Calculated properties

copper(II) tetracyanoborate, V_C^{0} center (site 1 of 3) in a sheet, 19-site supercell
functional: DFT-PBEsol
remark: doubtful
ionization potential: 7.65 eV

CsHg2GaSe4 in I222, (001) surface, 13.7 Å film
functional: SG4
ionization potential: 5.42 eV

SrRhO6I in P312, (11-20) surface, 10.4 Å film
functional: HISS+SOC
ionization potential: 7.45 eV

orthorhombic ordered Mg0.5Zn0.5S in Pmc21, No. 26, (010)-oriented surface, 13.5 Å slab
functional: PBEsol+D3
ionization potential: 6.10 eV

rhombohedral Cd3HgS2Se2 in R3m, No. 160, (11-20)-oriented surface, 8.4 Å slab
functional: DFT-HSE06
ionization potential: 6.29 eV

monoclinic SrBiO2Cl in P21/m, No. 11, (010)-oriented surface, 6.3 Å slab
functional: HSEsol
ionization potential: 5.95 eV

ordered Hf0.5Zr0.5S3, two-dimensional crystal
functional: SCAN
remark: doubtful
ionization potential: 6.30 eV

trigonal YInSe3 in P3m1, No. 156, two-dimensional crystal, 1-layer
functional: rVV10
remark: doubtful
ionization potential: 6.74 eV